Computed values

When the gas-phase dissociative ionization e⁻ + n-C4H10 → nBu + H⁺ + 2 e⁻ (parent molecule: butane) is calculated with PBE0-D3(BJ)//ωB97X-D3(BJ), the thermochemical threshold energy at 0 K is 17.77 eV.
When the gas-phase dissociative ionization e⁻ + Si(SiMe3)Cl3 → Si(SiMe3)Cl2 + Cl⁺ + 2 e⁻ is calculated with B2GP-PLYP-D3(BJ)//ωB97X-D3(BJ) (remark: not checked against measurements), the thermochemical threshold energy at 0 K is 17.44 eV.
We ran PBE0-D3(BJ)//ωB97X-D3(BJ) on the gas-phase dissociative electron attachment e⁻ + GaMe2(SiCl3) → GaMe2⁻ + SiCl3 (remark: not checked against measurements) and found that its thermochemical threshold energy at 0 K is 2.15 eV.
When the H-loss channel forming GaBr⁻ in DEA to gaseous GaHBr is calculated with r²SCAN-D4//ωB97X-D3(BJ) (remark: not checked against measurements), the thermochemical threshold energy at 0 K is 0.71 eV.
When Br-atom loss on electron ionization of gaseous ZnClBr (products: ZnCl⁺ + Br + 2 e⁻) is calculated with CCSD(T)//ωB97X-D3(BJ) (remark: not checked against measurements), the thermochemical threshold energy at 0 K is 12.80 eV.
When the gas-phase ion-pair formation e⁻ + iPr-amd → (CH3)2CHNC(CH3)NC(CH3)2⁺ + H⁻ + e⁻ (parent molecule: the neutral radical of the N,N'-diisopropylacetamidinato ligand) is calculated with PBE0-D3(BJ)//ωB97X-D3(BJ) (remark: not checked against measurements), the thermochemical threshold energy at 0 K is 8.38 eV.
We ran PBE0-D3(BJ)//ωB97X-D3(BJ) on the gas-phase dissociative electron attachment e⁻ + C5Me5 → C10H14 (SMILES C=C1C(C)=C(C)C(C)=C1C) + H⁻ (parent molecule: pentamethylcyclopentadienyl radical) (remark: not checked against measurements) and found that its thermochemical threshold energy at 0 K is 1.68 eV.
We ran CCSD(T)//ωB97X-D3(BJ) on electron attachment to an isolated C<sub>2</sub>H<sub>5</sub>Cl molecule with dissociation into neutral CH<sub>2</sub>Cl and the CH<sub>3</sub>⁻ anion (parent molecule: chloroethane) (remark: not checked against measurements) and found that its thermochemical threshold energy at 0 K is 3.71 eV.
We ran PBE0-D3(BJ)//ωB97X-D3(BJ) on the gas-phase dissociative electron attachment e⁻ + VF3 → VF2 + F⁻ (remark: not checked against measurements) and found that its thermochemical threshold energy at 0 K is 1.83 eV.
When gas-phase negative ion formation via e⁻ + MoOBr<sub>4</sub> → MoBr<sub>4</sub> + O⁻ is calculated with r²SCAN-D4//ωB97X-D3(BJ) (remark: not checked against measurements), the thermochemical threshold energy at 0 K is 3.38 eV.
When the reaction GeCl<sub>2</sub>(NH<sub>2</sub>)(g) + e⁻ → GeCl<sub>2</sub>⁻(g) + NH<sub>2</sub>(g) is calculated with PBE0-D3(BJ)//ωB97X-D3(BJ) (remark: not checked against measurements), the thermochemical threshold energy at 0 K is 0.18 eV.
When the gas-phase ion-pair formation e⁻ + Ta(NtBu)(NEtMe)3 → Ta(NtBu)(NEtMe)2⁻ + NEtMe⁺ (rearranged) + e⁻ is calculated with ωB97M-V//ωB97X-D3(BJ) (remark: not checked against measurements), the thermochemical threshold energy at 0 K is 8.65 eV.